Calculated properties

Q: What does LDA give for monoclinic Li2GeS3 in Cc?
A: The energy of formation is -1.0 eV per atom.

Q: What does r2SCAN give for Cd2Ge2N3Cl3 in R3?
A: The energy of formation is -0.3 eV per atom.

Q: What does r2SCAN give for Ta2Nb3C5 in C2/m?
A: The energy of formation is -0.7 eV per atom.

Task: estimate the PBE result for orthorhombic strontium zirconium titanium oxide Sr2ZrTiO6 in Pmm2.
Answer: energy of formation -3.2 eV per atom

In experiments on HfSi (Pnma), the formation enthalpy is -34 kcal/mol (298 K, listed as formation energy).
Task: estimate the PBE result for HfSi in F-43m.
Answer: energy of formation 0.5 eV per atom

Q: What does LDA give for rhombohedral scandium indium aluminum nitride Sc3InAlN5 in R3m?
A: The energy of formation is -1.7 eV per atom.

Q: What does r2SCAN give for monoclinic Ag6STeBr2 in C2 (remark: doubtful: it includes the strain energy of another functional's geometry)?
A: The energy of formation is -0.3 eV per atom.

Task: estimate the rev-vdW-DF2 result for monoclinic cadmium tin oxide CdSnO2 in P2_1/m.
Answer: energy of formation -1.2 eV per atom

Task: estimate the PBE result for trigonal ruthenium cobalt silicide RuCo2Si6 in P-3m1 (remark: doubtful: it includes the strain energy of another functional's geometry).
Answer: energy of formation -0.4 eV per atom

Task: estimate the MACE-MPA-0 (machine-learned potential) result for orthorhombic Ta2AuCu intermetallic in Pmmm.
Answer: energy of formation 0.0 eV per atom

Q: What does PBEsol give for monoclinic scandium aluminum gallium oxide ScAlGa2O6 in Cm?
A: The energy of formation is -2.6 eV per atom.

Task: estimate the PET-MAD-S 1.6 (machine-learned potential) result for rhombohedral lithium vanadium sulfide LiVS3 in R3c.
Answer: energy of formation -0.9 eV per atom

Q: What does LDA give for monoclinic aluminum scandium nitride AlSc2N3 in C2/m (C2/m atomic arrangement with 44% mixed pairs)?
A: The energy of formation is -2.3 eV per atom.

Task: estimate the r2SCAN result for cubic ReAg intermetallic in Pm-3m.
Answer: energy of formation 1.3 eV per atom

Task: estimate the PBE+U result for skutterudite EuRu4P12.
Answer: energy of formation -0.6 eV per atom

Task: estimate the MACE-MPA-0+D3(BJ) (machine-learned potential) result for B4N3As in P-6m2.
Answer: energy of formation 0.1 eV per atom

Task: estimate the LAK result for orthorhombic palladium nickel indium antimonide Pd3Ni3In2Sb2 in Pmm2 (remark: doubtful: it includes the strain energy of another functional's geometry).
Answer: energy of formation -0.1 eV per atom

Task: estimate the PBE result for Mg2CdZnO4 in P4/mmm.
Answer: energy of formation -1.8 eV per atom

Task: estimate the PBEsol result for TaWMoC3 in R3.
Answer: energy of formation -0.2 eV per atom

Task: estimate the PBE result for Ta2ZnSi in Pmmm.
Answer: energy of formation -0.1 eV per atom

When ZnAl2O4 (Fd-3m) is measured, the formation enthalpy is -493.6 kcal/mol, or -3.058 eV/atom (gahnite, 298 K).
Q: What does MACE-MPA-0 (machine-learned potential) give for gahnite (ZnAl2O4)?
A: The energy of formation is -2.8 eV per atom.

Q: What does PBEsol give for monoclinic niobium tantalum palladium silicide Nb2TaPdSi4 in Pm?
A: The energy of formation is -0.4 eV per atom.

Task: estimate the r2SCAN result for tetragonal vanadium niobium oxide VNbO4 in P-4m2 (remark: doubtful: it includes the strain energy of another functional's geometry).
Answer: energy of formation -2.6 eV per atom

Task: estimate the revPBE result for Co3PdSiGe in Pm (remark: doubtful: it includes the strain energy of another functional's geometry).
Answer: energy of formation -0.2 eV per atom

Task: estimate the PBEsol result for trigonal CdZn5OTe5 in P3m1.
Answer: energy of formation -0.4 eV per atom

Q: What does PBE give for Mg3Zn5O8 in P3m1 (P3m1 order with 38% unlike pairs) (remark: doubtful: it includes the strain energy of another functional's geometry)?
A: The energy of formation is -1.9 eV per atom.

Task: estimate the r2SCAN result for monoclinic scandium gallium nitride Sc5Ga2N7 in C2/m (remark: doubtful: it includes the strain energy of another functional's geometry).
Answer: energy of formation -1.6 eV per atom

Task: estimate the PBE result for InGaAlSb3 in P3m1.
Answer: energy of formation -0.1 eV per atom

Task: estimate the SevenNet-0+D3(BJ) (machine-learned potential) result for tetragonal calcium scandium niobium oxide Ca2ScNbO6 in P4/mmm.
Answer: energy of formation -3.0 eV per atom

Q: What does PW91 give for tetragonal barium calcium tantalum oxide Ba2CaTa3O9 in P4/mmm (remark: doubtful: it includes the strain energy of another functional's geometry)?
A: The energy of formation is -2.9 eV per atom.

Q: What does r2SCAN give for orthorhombic HfGeNb2O8 in Pmm2 (remark: doubtful: it includes the strain energy of another functional's geometry)?
A: The energy of formation is -2.6 eV per atom.

Task: estimate the LDA result for monoclinic ordered WS1.25Te0.75 in Pm (remark: doubtful: it includes the strain energy of another functional's geometry).
Answer: energy of formation -0.6 eV per atom